Simulation summary

## Bi2SbGaTe6 (Pm), 2D sheet, 1L
MS-B86bl results
ionization potential: 4.94 eV

## Cs2GeBr6 (Fm-3m), (110) surface, 15.1 Å film
HSE03 results
ionization potential: 7.01 eV

## Cd2ZnSSe2 (P3m1), (11-20) surface, 6.2 Å film
r2SCAN+D4 results
ionization potential: 5.98 eV

## TiHf2S2Se4, 2D sheet
HSE06 results
ionization potential: 6.14 eV